DFT results

We ran r²SCAN+D3(BJ) on a freestanding sheet of SiSe2 (silicon(IV) selenide) (P-4m2) (1 layer) and found that its conduction-band effective mass is 0.24 m_e.
We ran TASK on MoWS2Se2 (P2/m) (remark: doubtful) and found that its conduction-band effective mass is 0.65 m_e.
We ran mBEEF on CuAl2Se3I (Cm) and found that its conduction-band effective mass is 0.22 m_e.
When Ca3SeTe2 (P-3m1) is calculated with DFT (r2SCAN), the conduction-band effective mass is 0.38 m_e.
When BaCaB4F16 (C2/m) is calculated with DFT (r2SCAN), the conduction-band effective mass is 1.39 m_e.
When a freestanding sheet of SrBiSe2F (P4/nmm) (1 layer) is calculated with HISS, the conduction-band effective mass is 0.11 m_e.
We ran DFT (r2SCAN) on K4InCl5 (I4/m) and found that its conduction-band effective mass is 0.62 m_e.
We ran DFT-LDA on a freestanding sheet of SnTeS4 (C2/m) (3 layers) and found that its conduction-band effective mass is 0.38 m_e.
When USb2O6 (C2/m) is calculated with DFT-LDA (remark: doubtful: the result may have an error that comes from the set-up or the analysis), the conduction-band effective mass is 6.72 m_e.
We ran HSE06+D3 on HfP2O6F2 (P-3m1) and found that its conduction-band effective mass is 0.93 m_e.
When CsLiCdTe2 (I-4m2) is calculated with DFT (PBEsol), the conduction-band effective mass is 0.17 m_e.
When Ir4Sb3AsS4 (R3) is calculated with DFT-LDA, the conduction-band effective mass is 0.42 m_e.